a test of r²SCAN+U's magnetic order (no splitting calculated) run on Sr2Co2O5 in Pm finished: HSE06-calculated average altermagnetic (AM) splitting of opposite-spin bands = 0.000 eV
a study of an altermagnet's splitting in HSE06 (with r²SCAN's k-mesh correction) run on orthorhombic NiMnSe₂ in Pmma (remark: from a coarse k-mesh) finished: HSE06-calculated average altermagnetic (AM) splitting of opposite-spin bands = 0.170 eV
a test of r²SCAN's magnetic order (no splitting calculated) run on hexagonal BaCoO₃ finished: HSE06-calculated average altermagnetic (AM) splitting of opposite-spin bands = 0.000 eV
a study of an altermagnet's splitting in HSE06 (with r²SCAN's k-mesh correction) run on K4ScCr2F12 in Fdd2 (remark: from a coarse k-mesh) finished: HSE06-calculated average altermagnetic (AM) splitting of opposite-spin bands = 0.100 eV
a test of r²SCAN's magnetic order (no splitting calculated) run on K4Cu3MnF12 in P42/mmc finished: HSE06-calculated average altermagnetic (AM) splitting of opposite-spin bands = 0.000 eV
a study of an altermagnet's splitting in HSE06 (with r²SCAN's k-mesh correction) run on orthorhombic Li₂Mn₂OS₂ in Cmce finished: HSE06-calculated average altermagnetic (AM) splitting of opposite-spin bands = 0.228 eV
a test of r²SCAN+rVV10's magnetic order (no splitting calculated) run on monoclinic MnF₃ in C2/c finished: HSE06-calculated average altermagnetic (AM) splitting of opposite-spin bands = 0.000 eV
a test of r²SCAN+U's magnetic order (no splitting calculated) run on Co2(AsO4)Cl in P21/m finished: HSE06-calculated average altermagnetic (AM) splitting of opposite-spin bands = 0.000 eV
a study of an altermagnet's splitting in HSE06 (with r²SCAN's k-mesh correction) run on tetragonal TcClF₃ in P4̄n2 (remark: from a coarse k-mesh) finished: HSE06-calculated average altermagnetic (AM) splitting of opposite-spin bands = 0.064 eV
a study of an altermagnet's splitting in HSE06 (with PBEsol's k-mesh correction) run on orthorhombic K₂RuNbO₆ in Imma (remark: from a coarse k-mesh) finished: HSE06-calculated average altermagnetic (AM) splitting of opposite-spin bands = 0.045 eV
a test of r²SCAN's magnetic order (no splitting calculated) run on tetragonal RuNbO₄ in I4₁md finished: HSE06-calculated average altermagnetic (AM) splitting of opposite-spin bands = 0.000 eV
a test of r²SCAN+U's magnetic order (no splitting calculated) run on orthorhombic CoO₂ in Pnnm finished: HSE06-calculated average altermagnetic (AM) splitting of opposite-spin bands = 0.000 eV
a study of an altermagnet's splitting in HSE06 (with r²SCAN+U's k-mesh correction) run on tetragonal MnCr₂O₂F₄ in P4₂/mnm (remark: from a coarse k-mesh) finished: HSE06-calculated average altermagnetic (AM) splitting of opposite-spin bands = 0.153 eV
a test of r²SCAN+U's magnetic order (no splitting calculated) run on cubic ZrVF₆ in Fm3̄m finished: HSE06-calculated average altermagnetic (AM) splitting of opposite-spin bands = 0.000 eV
a test of r²SCAN+U+rVV10's magnetic order (no splitting calculated) run on vacancy-ordered double perovskite Cs₂WCl₆ finished: HSE06-calculated average altermagnetic (AM) splitting of opposite-spin bands = 0.000 eV
a study of an altermagnet's splitting in HSE06 (with r²SCAN's k-mesh correction) run on CuNiF4 in P-421m (remark: from a coarse k-mesh) finished: HSE06-calculated average altermagnetic (AM) splitting of opposite-spin bands = 0.035 eV
a test of r²SCAN's magnetic order (no splitting calculated) run on tetragonal NdMnSbO in P4/nmm finished: HSE06-calculated average altermagnetic (AM) splitting of opposite-spin bands = 0.000 eV
a study of an altermagnet's splitting in HSE06 (with r²SCAN+U's k-mesh correction) run on PdF2-type CoF₂ finished: HSE06-calculated average altermagnetic (AM) splitting of opposite-spin bands = 0.017 eV
a test of r²SCAN+rVV10's magnetic order (no splitting calculated) run on orthorhombic RuOCl₂ in Immm finished: HSE06-calculated average altermagnetic (AM) splitting of opposite-spin bands = 0.000 eV
a test of r²SCAN+U's magnetic order (no splitting calculated) run on monoclinic LiV₂O₄ in Cm finished: HSE06-calculated average altermagnetic (AM) splitting of opposite-spin bands = 0.000 eV
a test of r²SCAN+U's magnetic order (no splitting calculated) run on monoclinic Li₃Fe₂Cr₂O₈ in C2/m finished: HSE06-calculated average altermagnetic (AM) splitting of opposite-spin bands = 0.000 eV
a study of an altermagnet's splitting in HSE06 (with r²SCAN+U's k-mesh correction) run on tetragonal LiFePdF₆ in P4̄2₁m (remark: from a coarse k-mesh) finished: HSE06-calculated average altermagnetic (AM) splitting of opposite-spin bands = 0.087 eV
a test of r²SCAN+rVV10's magnetic order (no splitting calculated) run on tetragonal Cs₂RuCl₄F₂ in I4/mmm finished: HSE06-calculated average altermagnetic (AM) splitting of opposite-spin bands = 0.000 eV
a study of an altermagnet's splitting in HSE06 (with r²SCAN's k-mesh correction) run on orthorhombic Ca₂Fe₂O₅ in Pmc2₁ (remark: from a coarse k-mesh) finished: HSE06-calculated average altermagnetic (AM) splitting of opposite-spin bands = 0.038 eV
a test of r²SCAN's magnetic order (no splitting calculated) run on CuCl2 in C2/c finished: HSE06-calculated average altermagnetic (AM) splitting of opposite-spin bands = 0.000 eV
a study of an altermagnet's splitting in HSE06 (with r²SCAN's k-mesh correction) run on tetragonal RbCo₂F₇ in I4₁/amd (remark: from a coarse k-mesh) finished: HSE06-calculated average altermagnetic (AM) splitting of opposite-spin bands = 0.050 eV
a test of r²SCAN+rVV10's magnetic order (no splitting calculated) run on orthorhombic BaMnS₂ in Cmcm finished: HSE06-calculated average altermagnetic (AM) splitting of opposite-spin bands = 0.000 eV